DFT results

Compound & Space group & Method & Remark & Static ε_r & measured \\
\hline
B3 BeTe & - & DFT-PBEsol & - & 8.5 & - \\
BAlNP & Pmc2_1 & DFT-PBEsol & doubtful & 15.4 & - \\
GaAlInB5N8 & Pm & DFT-r2SCAN & - & 12.2 & - \\
α-quartz SiO2 & P3121 & DFT-PBE & - & 4.6 & static permittivity = 4.3 (quartz, static) \\
smithsonite (ZnCO3) & R-3c & PBE+U & - & 11.1 & static permittivity = 9.5 (smithsonite) \\
zinc-blende BP & F-43m & DFT-PBE & - & 9.3 & static permittivity = 11 (zincblende, 300 K) \\
SbTaO4 & Pc & DFT-PBEsol & - & 34.4 & - \\
Ag2BrCl & P4/mmm & DFT-r2SCAN & - & 13.1 & - \\
ZnGeN2 & P2_1/c & DFT-PBE & - & 10.7 & - \\
ferroelectric LiNbO3 & R3c & DFT-PBE & - & 36.9 & static permittivity = 28 (single crystal, 298 K, component along modulating field) \\
rock-salt GaN & Fm-3m & DFT-PBEsol & doubtful & 57.2 & GaN (hexagonal, P63mc): static permittivity = 9 (298 K) \\
HfSi2N4 & R3m & DFT (LDA) & - & 22.4 & - \\
GeSe2 & Ibam & PBE+D3(BJ) & doubtful & 9.1 & - \\
InGa3Al2P6 & C2 & DFT-r2SCAN & - & 11.0 & - \\
LiIO3 & P6_3 & DFT-PBE & - & 8.3 & static permittivity = 6.6 (for longitudinal-wave transducer element) \\
Cs5ClBr4 & I4/m & DFT-PBEsol & - & 5.9 & - \\